DFT (PBEsol) predicts that HfO2:Y (Pca2₁, 6.25% cation-site substitution, 1.56% of O sites vacant for charge balance) ((001) film at -1% biaxial strain, one quasi-random Hf30Y2O63 cell, single domain, axis 1 the long one and 3 along the polarization as counted from fluorite) (remark: not checked against measurements) has a substrate-clamped piezoelectric constant d33,f in the out-of-plane direction of -2.56 pm/V.
harmonic transition-state theory on RPBE//rev-vdW-DF2 predicts that AlH3(ads) → AlH2(ads) + H(ads) on NiAl(110) with mixed Al/Ni termination has a decadic logarithm of the forward rate coefficient in s⁻¹ at 200 °C of 13.0, a decadic logarithm of the forward rate coefficient in s⁻¹ at 300 °C of 13.1, a decadic logarithm of the forward rate coefficient in s⁻¹ at 400 °C of 13.1, a 300 °C reverse rate constant per site at unit coverages, log10(k/s⁻¹) of 10.6 and a log10 of the reactive sticking coefficient at 300 °C of 0.0.
transition-state theory on ωB97M-V//r2SCAN+rVV10 predicts that bis(ethylcyclopentadienyl)ruthenium adsorbed on a full inhibitor layer of HCOOH (bound by HCOOH + OH* → CHO2* + H2O; 4.1 per nm²) on a-SiO2 slab with 4.1 surface OH per nm² (1.45 nm² cell) (remark: not checked against measurements; one patch of a glass that a learned potential made; the slab has a lower form; with estimated vibrations) has an E_a(molecular desorption, 250 °C) in the Arrhenius rate law of 0.83 eV, a lg(k_des/s⁻¹), molecular desorption, T = 150 °C of 8.3, a lg(k_des/s⁻¹), molecular desorption, T = 250 °C of 10.2 and a lg(k_des/s⁻¹), molecular desorption, T = 350 °C of 11.5.
ωB97M-V/SMD//B3LYP-D4 with no outer waters gives aqueous-phase [Hg(C2H7NO)(H2O)3]2+ (roughly trigonal bipyramidal, singlet, ligand bound by 1 alcohol OH and 1 amine N, protonated at coordinated alcohol O; ligand, in any protonation state: ethanolamine) a Hg–N(amine) Wiberg bond index of 0.40, a Wiberg bond order from Hg to the ligand's alcohol OH of 0.03, a lowest Hg–OH2 Wiberg bond index of 0.09 and a highest Wiberg bond index (WBI) between Hg and a coordinated water molecule of 0.16.
BEEF-vdW on rev-vdW-DF2 geometries gives an ordered monolayer of the thiol C11H24S (R-SH → RS* + ½ H2, R = undecyl) on (111) face of bare silver (4.63 molecules per nm², 1 per cell) (remark: not checked against measurements; without the metal adatoms that real thiolates bind) a reaction energy per molecule relative to the uncoated surface and gas-phase molecules (negative = favorable) of -0.98 eV.
DFT (r2SCAN) predicts that (Y, Nb):Hf0.5Zr0.5O2, antipolar orthorhombic Pbca, Y/(all cations) = 12.5%, Nb/(all cations) = 12.5% (stress-free, one quasi-random Hf12Zr12Y4Nb4O64 cell) (remark: not checked against measurements) has a smallest of the three pseudocubic lattice parameters of 5.042 angstrom, a median of the three pseudocubic lattice parameters of 5.103 angstrom and a largest pseudocubic lattice parameter of 5.258 angstrom.
ωB97M-V//ωB97X-D3(BJ) predicts that the gas-phase dissociative electron attachment e⁻ + Nb(O)Me2 → Nb(O)Me⁻ + CH3 (remark: not checked against measurements; a ground state's spin is unsure) has a thermochemical reaction threshold ΔE(0 K) of 2.01 eV.
RPBE ΔSCF on r2SCAN+rVV10 geometries predicts that a C atom (bonded to 3 H and C) of intact adsorbed EtOH on Mo(110), with half a layer of O in threefold hollows (2×1) (coverage 0.89 per nm²) (remark: not checked against measurements; the hole is probably overscreened in this small cell) has a core-level C 1s binding-energy shift (relative to C bonded to 3 H and C in gaseous EtOH, after adding the adsorbate-free surface's work function) of 0.07 eV.
rev-vdW-DF2 gives the reaction Mo(N(CH3)2)4* → Mo(N(CH3)2)3* + N(CH3)2* on Si-terminated tetragonal MoSi2(112) precovered with 6.1 Cl per nm² (1.65 nm² cell) (remark: this method missed its lab check on clean surfaces' barriers; the surface itself rearranges; the layer rearranges into a higher form than its reference, and a lower one may exist; the search may have missed a lower arrangement of the layer; may include a further rebuilding of the surface; the clean surface's value is doubtful; it binds differently on the clean surface) an E_TS(covered) − E_TS(clean), both relative to the gas phase of 1.31 eV.
DFT (PBEsol) gives a free-standing 2.94 nm thick (111) film of platinum [Fm-3m, No. 225] (13 atomic layers, 300 K, current along [10-1], by projection on atomic spheres) a fraction of the ballistic conductance carried by layer 7 from the top of 7.7 %.
r2SCAN + Boltzmann transport gives Al-terminated L12 Al3Sc(211) with a flat, clean surface (primitive surface cell) (remark: this method missed its lab check on pure metals) a complement of the specularity parameter, 1 - p (0 for specular scattering) of 0.643, a resistivity size-effect coefficient per surface, Δρ × t, thick-film limit, average over current directions of 15.34 μΩ cm nm, a resistivity increase due to surface scattering times film thickness, per surface, for thick films carrying current along [01-1] of 12.23 μΩ cm nm, a resistivity increase due to surface scattering times film thickness, per surface, for thick films carrying current along [1-1-1] of 18.42 μΩ cm nm, a 1 - p, unrelaxed (0 for a specular surface) of 0.671 and a resistivity size-effect coefficient per surface, Δρ × t, thick-film limit, diffuse limit (p = 0) of 23.84 μΩ cm nm.
ωB97M-V/SMD//B3LYP-D4 with 12 explicit outer waters and a learned potential's vibrations predicts that the aqueous conversion of [Zn(C2O4)(OH)(H2O)2]⁻ (square pyramidal, singlet, ligand bound by 2 carboxyl O) to [Zn(C2O4)(OH)(H2O)3]⁻ (octahedral, singlet, ligand bound by 2 carboxyl O) (balanced by liquid water; ligand, in any protonation state: oxalate) (remark: not checked against measurements; unsure by about 10 kJ/mol) has a standard Gibbs energy difference (products − reactants) at 25 °C of 9.0 kJ mol⁻¹.
r2SCAN+rVV10 predicts that cubic rocksalt (B1) Ga0.75Sc0.25N with 4.17% yttrium substitution on the cation sublattice (stress-free, one quasi-random Ga34Sc12Y2N48 cell) has an effective coordination number of gallium of 5.9, a mean bond distance of Ga to its bonded neighbours of 2.136 angstrom, an effective coordination number of scandium of 5.9, a mean bond distance of Sc to its bonded neighbours of 2.198 angstrom, an effective coordination number of yttrium of 5.9 and a mean bond distance of Y to its bonded neighbours of 2.269 angstrom.
DFT (PBEsol) gives the Σ31 (7-32)[11-2] symmetric tilt grain boundary in rock-salt TiN (remark: not checked against measurements) a GB energy of 2.829 J m⁻².
hybrid DFT (HSE06) gives Hf-site Y in HZO [Pc, No. 7] (net spin 1 μB at charge 0 and 0 μB at charge -1) (remark: the same atoms are lower as another defect) a generalized coordinate change ΔQ, charge states 0/-1 of 3.09 amu^½ Å and a largest atom displacement on changing charge state, 0/-1 of 0.20 angstrom.
hybrid DFT (HSE06) predicts that La on Sr's site in cubic SrTiO3 [Pm-3m] has a shortest La–O bond length, q = +1 of 2.69 angstrom and an off-center distance of the La dopant, charge state +1 of 0.01 angstrom.